First-principles data

PBEsol predicts that Sc4SnSe3 (space group Cmmm) (on the lattice of Sc4GeSe3) has a mean density of states in a window of roughly ±0.2 eV centred on E_F of 0.436 states/eV per atom, a G_VRH of 50.66 GPa, a VRH-averaged elastic modulus E of 130.1 GPa, a VRH Poisson's ratio of 0.284, a longitudinal wave speed c_L in a polycrystal of 5.477 km s⁻¹ and a transverse sound velocity v_t of the polycrystalline aggregate of 3.009 km s⁻¹. PET-MAD-S 1.6 (machine-learned potential) predicts that AlGa3N3Sb (space group Pm) (remark: without LO-TO splitting) has an ω_max(Γ) of 782 cm-1. r2SCAN gives RuTi3 (space group Fm-3m) a mean atomic volume of 15.8 Å³/atom. HSE06 gives Sn3U (space group P4/mmm) (+4.5% biaxial strain in the (110) plane) a mean density of states in a window of roughly ±0.4 eV centred on E_F of 0.462 states/eV per atom. r2SCAN predicts that Ba2GeSe4 (space group P2_1/m) (+2% biaxial strain in the (100) plane) has an electron effective mass of 0.42 m0. PBEsol predicts that MgPb4SSe4 (space group I4/m) (at 3 GPa) has an electron effective mass of 0.19 m0. PBEsol+DMFT predicts that B2O6PdSi (space group R-3) has a highest long-lived on-site d-electron moment in the paramagnetic (PM) phase of 1.722 μB and a max. instantaneous d moment of 1.790 μB. PBEsol gives BaCd2Ge2Li2 (space group R-3m) (+2% uniaxial strain along [1-100]) an average Poisson strain of -0.491 %.